DFT results

[Boltzmann equation in r²SCAN+U, with Pd's mass set to 195] CuPdO2 (Pmna, #53), temperature: 300, mass of: Pd, mass: 195.0: mean relative phonon linewidth at 300 K (BTE, r2SCAN+U, one element's mass changed) = 0.54 %, κC/(κP + κC) at T = 300 K (phonon BTE, r2SCAN+U, mass substitution on one element) = 0.20 %, 4ph share of the total scattering rate of heat-carrying phonons at 300 K (r2SCAN+U phonon BTE, mass substitution on one element) = 10.3 %, phonon mean free path at 50% cumulative lattice thermal conductivity at 300 K (BTE, r2SCAN+U, one element's mass changed) = 190.2 nm
[Boltzmann equation in r²SCAN+U, with Be's mass set to 27] CuBeO2 (P42/mmc), temperature: 300, mass of: Be, mass: 27.0: mean relative phonon linewidth at 300 K (BTE, r2SCAN+U, one element's mass changed) = 0.57 %, κC/(κP + κC) at T = 300 K (phonon BTE, r2SCAN+U, mass substitution on one element) = 0.59 %, 4ph share of the total scattering rate of heat-carrying phonons at 300 K (r2SCAN+U phonon BTE, mass substitution on one element) = 3.9 %, phonon mean free path at 50% cumulative lattice thermal conductivity at 300 K (BTE, r2SCAN+U, one element's mass changed) = 76.6 nm
[Boltzmann equation in r²SCAN+U, with Pb's mass set to 40] PbVO3 (P4mm, #99), temperature: 300, mass of: Pb, mass: 40.0: mean relative phonon linewidth at 300 K (BTE, r2SCAN+U, one element's mass changed) = 1.58 %, κC/(κP + κC) at T = 300 K (phonon BTE, r2SCAN+U, mass substitution on one element) = 1.50 %, 4ph share of the total scattering rate of heat-carrying phonons at 300 K (r2SCAN+U phonon BTE, mass substitution on one element) = 6.4 %, phonon mean free path at 50% cumulative lattice thermal conductivity at 300 K (BTE, r2SCAN+U, one element's mass changed) = 37.7 nm
[Boltzmann equation in r²SCAN+U, with Ni's mass set to 24.3] rock-salt nickelous oxide, temperature: 300, mass of: Ni, mass: 24.3: mean relative phonon linewidth at 300 K (BTE, r2SCAN+U, one element's mass changed) = 0.60 %, κC/(κP + κC) at T = 300 K (phonon BTE, r2SCAN+U, mass substitution on one element) = 0.22 %, 4ph share of the total scattering rate of heat-carrying phonons at 300 K (r2SCAN+U phonon BTE, mass substitution on one element) = 13.9 %, phonon mean free path at 50% cumulative lattice thermal conductivity at 300 K (BTE, r2SCAN+U, one element's mass changed) = 38.4 nm